DFT results

| crystal | space group | system | method | remark | result |
|---|---|---|---|---|---|
| tetragonal BaTiO3 | P4mm | Cu_Ti | DD-RSH-CAM | the perfect host is probably unstable at 0 K | distance between Cu and its nearest neighbor O in the +1 charge state 1.93 angstrom; displacement of Cu from the lattice site in charge state +1 0.51 angstrom; distance between Cu and its nearest neighbor O in the 0 charge state 1.99 angstrom; displacement of Cu from the lattice site in charge state 0 0.21 angstrom |
| PbZrO3 | Pbam | interstitial Cu | r2SCAN meta-GGA | this charge state isn't settled | distance between Cu and its nearest neighbor O in the -3 charge state 2.07 angstrom; distance between Cu and its nearest neighbor O in the -5 charge state 2.10 angstrom |
| rutile GeO2 | P42/mnm | interstitial Cu | HSE06 hybrid DFT | - | distance between Cu and its nearest neighbor O in the +2 charge state 1.80 angstrom; distance between Cu and its nearest neighbor O in the +1 charge state 1.93 angstrom |